{"formula": "amorphous InGaZnO4 (cooled at 3 K/ps)", "case": "Zn atom (bonded to 4 O; 3.46 Å from the defect) at an O vacancy (charge 0; the missing O was bonded to 2 Ga and 1 Zn; nearest metals Zn at 1.4 Å, Ga at 1.6 Å, Ga at 2.6 Å, Ga at 3.2 Å and Zn at 3.5 Å)", "xc": "r2SCAN meta-GGA", "remark": "not checked against measurements; a learned potential made the glass; with the core hole its sign may differ", "initial-state Zn 1s binding-energy shift (relative to its element's mean in the defect-free film) [eV]": 0.08, "initial-state Zn 1s binding-energy shift (relative to the same atom without the defect) [eV]": -0.05}